First-principles data

| Formula | Space group | Functional | Remark | ΔH_f [eV atom⁻¹] |
|---|---|---|---|---|
| Mo3S2Se4 | P3m1 | LDA | doubtful: it includes the strain energy of another functional's geometry | -0.82 |
| monoclinic Rh₁₀TiGe₅ | Pm | HSE | - | -0.77 |
| monoclinic Pt₄BSi | C2/m | r²SCAN+rVV10 | doubtful: it includes the strain energy of another functional's geometry | -0.49 |
| trigonal Nb₂Re₂S₅Te₃ | P3m1 | LDA | doubtful: it includes the strain energy of another functional's geometry | -0.63 |
| Nb5S2 | I4/mmm | r²SCAN+D3(BJ) | - | -0.71 |
| monoclinic C₆HF₂N₃O₆ | C2 | rVV10 | - | -0.31 |
| tetragonal FeRh₂Al | P4/mmm | r²SCAN+rVV10 | - | -0.69 |
| orthorhombic VGa₂O₄ | Imma | GGA-PBEsol | - | -1.90 |
| monoclinic ScMnTiSi₂ | C2/m | GGA-PBEsol | - | -0.69 |
| orthorhombic Cs₃TaSe₃Te | Cmc2₁ | HSE | - | -1.21 |
| SrPtSn3 | I4mm | LAK | - | -0.53 |
| trigonal MgTiF₆ | P3̄1c | SevenNet-0 (machine-learned potential) | - | -3.44 |
| hexagonal Ta₃MoCo₃Al | P6̄m2 | vdW-DF-C09 | doubtful: it includes the strain energy of another functional's geometry | 0.14 |
| rhombohedral Ta₄MoTe₁₀ | R3m | SG4 | doubtful: it includes the strain energy of another functional's geometry | -0.33 |
| monoclinic Rb₂KNaCu₂P₂ | Pm | r²SCAN | - | -0.39 |
| Y2ScAlN4 | C2/m | LAK | doubtful: it includes the strain energy of another functional's geometry | -1.59 |
| BaLaTi2O6 | P4/mmm | LDA | doubtful: it includes the strain energy of another functional's geometry | -3.61 |
| rhombohedral Ag₃NbS₃Se | R3m | GGA-PBEsol | - | -0.46 |
| hexagonal YNaO₂ | P6₃/mmc | GGA-PBEsol | - | -2.70 |
| tetragonal Tl₂NbSCl₅ | I4mm | LAK | doubtful: it includes the strain energy of another functional's geometry | -1.48 |
| orthorhombic TaTiPt₁₀ | Pmmm | r²SCAN | - | -0.61 |
| orthorhombic RhCo₂Ni | Pmm2 | MACE-MPA-0 (machine-learned potential) | - | 0.04 |
| trigonal Hg₅ZnSe₅Te | P3 | WC | doubtful: it includes the strain energy of another functional's geometry | -0.24 |
| orthorhombic Hf₂SnGeO₈ | Pmmm | vdW-DF-cx | doubtful: it includes the strain energy of another functional's geometry | -2.64 |